Calculated properties

With HSE06-D3(BJ)//r²SCAN+rVV10, we obtain for a neutral Ge atom on Ga's site in GaN(000-1)-(2×2)-Ga_ad, clean surface (surface supercell of 1.05 nm²) (remark: r2SCAN+rVV10 missed its lab check; the polar slab has an unscreened field; the reference has a trapped carrier, so it depends on that one's depth) a segregation energy from the sixth atomic layer to an adatom's place (negative if favourable) of 0.26 eV, a segregation energy from the sixth atomic layer to the second atomic layer (negative if favourable) of -0.60 eV and a segregation energy from the sixth atomic layer to the fourth atomic layer (negative if favourable) of -0.10 eV.